Simulation summary

| compound | system | functional | remark | average magnitude of C_Q(⁷¹Ga) over 20 such Ga sites [MHz] | smallest magnitude of the ⁷¹Ga quadrupole coupling constant C_Q over 20 sites where the metal is Ga [MHz] | maximum absolute ⁷¹Ga quadrupolar coupling constant C_Q among 20 sites where that atom is Ga [MHz] | standard deviation (1σ) of the magnitude of the ⁷¹Ga quadrupolar coupling constant C_Q over 20 sites where that atom is Ga [MHz] | mean magnitude of the ⁷¹Ga quadrupole coupling constant C_Q over the 16 sites bonded to 4 O [MHz] | mean magnitude of the ⁷¹Ga quadrupole coupling constant C_Q over the 3 sites bonded to 5 O [MHz] |
|---|---|---|---|---|---|---|---|---|---|
| amorphous In-Ga-Zn-O (In:Ga:Zn = 2:3:1) | metal atom (of those within 4 Å) whose 1s level changes most at interstitial H (charge +1) | LAK on r²SCAN geometries | such values missed their lab check; a learned potential made the glass; some sites include a lasting rearrangement of the glass | 17.9 | 4.9 | 34.9 | 6.7 | 19.4 | 9.6 |